At the rev-vdW-DF2//r2SCAN+rVV10 level, the reaction HF(g) → F(surface) + 1/2 H2(g) on Cu(110) slab, initially bare, with F surface coverage of 1.4 atoms per square nanometre (in-plane supercell area: 0.72 nm2) (remark: r2SCAN+rVV10 missed its lab check) shows a mean energy change of the reaction on going from zero to this coverage of -0.43 eV.
At the r2SCAN+rVV10 level, the reaction 1/2 Cl2(g) → Cl(surface) on initially bare RuAl(110), after adsorbing 4.0 Cl per nm² (1.00 nm² cell) (remark: this method missed its lab check; r2SCAN+rVV10's magnetism here may be an artefact) shows a mean energy change of the reaction on going from zero to this coverage of -2.56 eV and an average reaction energy from 1.0 per nm² to this coverage of -2.58 eV.
According to r2SCAN+rVV10, the reaction O(surface) + F2(g) → 2 F(surface) + 1/2 O2(g) on initially bare amorphous HfO2, after replacing 10.0 O per nm² by 2 F each (1.20 nm² cell) (remark: not checked against measurements; a rebuilt layer, which a real surface needn't reach; one patch of a glass that a learned potential made; the slab may be too thin) has a mean energy change of the reaction on going from zero to this coverage of -4.95 eV.
According to RPBE//r2SCAN+rVV10, the reaction O(surface) + Cl2(g) → 2 Cl(surface) + 1/2 O2(g) on Cl-substituted rutile TiO2(110) (initially bare, 2.6 O/nm² replaced, 2 Cl per O) (in-plane supercell area: 1.15 nm2) (remark: not checked against measurements; a rebuilt layer, which a real surface needn't reach; sensitive to the slab's thickness) has a mean energy change of the reaction on going from zero to this coverage of 0.28 eV.
At the RPBE//r2SCAN+rVV10 level, the reaction H(surface) + 1/2 Cl2(g) → Cl(surface) + 1/2 H2(g) on Si(110), with one H on each top Si atom, after replacing 9.6 H per nm² by Cl (1.25 nm² cell) (remark: r2SCAN+rVV10 missed its lab check on metals) shows a mean energy change of the reaction on going from zero to this coverage of -1.17 eV.
At the rev-vdW-DF2//r2SCAN+rVV10 level, the reaction HCl(g) → Cl(surface) + 1/2 H2(g) on initially bare β-Si3N4(10-10), after adsorbing 9.1 Cl per nm² (1.32 nm² cell) (remark: not checked against measurements; a rebuilt layer, which a real surface needn't reach) shows a mean energy change of the reaction on going from zero to this coverage of -0.73 eV.
According to RPBE//r2SCAN+rVV10, the reaction H(g) → H(surface) on otherwise clean (10-10) surface of wurtzite ZnO at an adsorbed hydrogen coverage of 8.9 atoms nm⁻² (in-plane supercell area: 1.34 nm2) (remark: not checked against measurements) has a mean energy change of the reaction on going from zero to this coverage of -2.50 eV.
According to RPBE//r2SCAN+rVV10, the reaction 1/2 F2(g) → F(surface) on initially clean AlN(10-10) after adsorption of 6.5 F atoms per nm² (in-plane supercell area: 0.93 nm2) (remark: not checked against measurements; a rebuilt layer, which a real surface needn't reach) has a mean energy change of the reaction on going from zero to this coverage of -4.01 eV and an average reaction energy from 4.3 per nm² to this coverage of -4.25 eV.
At the r2SCAN+rVV10 level, the reaction 1/2 H2(g) → H(surface) on Al(111) slab, initially bare, with H surface coverage of 7.3 atoms per square nanometre (in-plane supercell area: 0.83 nm2) (remark: this method missed its lab check; a rebuilt layer, which a real surface needn't reach) shows a mean energy change of the reaction on going from zero to this coverage of 0.09 eV and an average reaction energy from 4.8 per nm² to this coverage of -0.05 eV.
According to r2SCAN+rVV10, the reaction 1/2 Cl2(g) → Cl(surface) on Ir(111) slab, initially bare, with Cl surface coverage of 5.2 atoms per square nanometre (in-plane supercell area: 0.76 nm2) (remark: this method missed its lab check) has a mean energy change of the reaction on going from zero to this coverage of -1.96 eV and an average reaction energy from 3.9 per nm² to this coverage of -1.85 eV.
According to r2SCAN+rVV10, the reaction O(surface) + 2 HCl(g) → 2 Cl(surface) + H2O(g) on Cl-substituted rutile SnO2(110) (initially bare, 3.1 O/nm² replaced, 2 Cl per O) (in-plane supercell area: 1.29 nm2) (remark: not checked against measurements; sensitive to the slab's thickness) has a mean energy change of the reaction on going from zero to this coverage of -2.09 eV and an average reaction energy from 2.3 per nm² to this coverage of -1.50 eV.
At the rev-vdW-DF2//r2SCAN+rVV10 level, the reaction O(surface) + Cl2(g) → 2 Cl(surface) + 1/2 O2(g) on reconstruction of the clean β-phase Ga2O3 (010) face, with 0.7 O removed per nm² and 2 Cl put in place of each (in-plane supercell area: 1.37 nm2) (remark: not checked against measurements; a rebuilt layer, which a real surface needn't reach) shows a mean energy change of the reaction on going from zero to this coverage of -1.87 eV.
According to r2SCAN+rVV10, the reaction Cl(g) → Cl(surface) on Mo(110) slab, initially bare, with Cl surface coverage of 7.2 atoms per square nanometre (in-plane supercell area: 0.84 nm2) (remark: this method missed its lab check) has a mean energy change of the reaction on going from zero to this coverage of -4.45 eV.
At the r2SCAN+rVV10 level, the reaction OH(surface) + HF(g) → F(surface) + H2O(g) on structurally rearranged OH-functionalized amorphous InGaZnO4 surface following OH-to-F ligand exchange at 6.9 nm⁻² (in-plane supercell area: 1.16 nm2) (remark: not checked against measurements; one patch of a glass that a learned potential made) shows a mean energy change of the reaction on going from zero to this coverage of -0.14 eV and an average reaction energy from 5.2 per nm² to this coverage of 0.01 eV.
According to RPBE//r2SCAN+rVV10, the reaction 1/2 H2(g) → H(surface) on initially bare InP(110), after adsorbing 2.7 H per nm² (1.47 nm² cell) (remark: r2SCAN+rVV10 missed its lab check on metals) has a mean energy change of the reaction on going from zero to this coverage of -0.03 eV and an average reaction energy from 1.4 per nm² to this coverage of 0.06 eV.
At the HSE06//r2SCAN+rVV10 level, the reaction O(surface) + 2 HCl(g) → 2 Cl(surface) + H2O(g) on initially bare m-ZrO2(-111) after substitution of 5.3 O/nm² by 2 Cl per O removed (in-plane supercell area: 1.33 nm2) (remark: not checked against measurements; a rebuilt layer, which a real surface needn't reach) shows a mean energy change of the reaction on going from zero to this coverage of -0.92 eV and an average reaction energy from 3.0 per nm² to this coverage of -0.14 eV.